Simulation summary

Crystal & Symmetry & System & Functional & Calculated VBM–CBM gap [eV] \\
\hline
rhombohedral Ca2 Ga1 O6 Pt1 & R$\bar{3}$ & at a pressure of 8 GPa & PBEsol & 0.0 \\
tetragonal cadmium aluminum oxide (CdAl$_2$O$_4$) & P$\bar{4}$2m & - & MS2 & 2.6 \\
orthorhombic Nb3 Ta1 & Cmcm & keeping the TaW$_3$ lattice & HSE06 & 0.0 \\
monoclinic Ge5 P6 Sn1 & Cm & - & HSE06+D3(BJ) & 0.0 \\
tetragonal Ag1 Ga4 In1 Se4 Te4 & P$\bar{4}$2m & - & evGW0@r²SCAN & 1.4 \\
Sc2SSeH2 & P-3m1 & - & HSE06 & 1.8 \\
hexagonal Ge1 N2 Si1 Ta4 & P$\bar{6}$m2 & - & HISS+SOC & 0.0 \\
LaBiO2Cl2 & P4mm & - & AM05 & 2.5 \\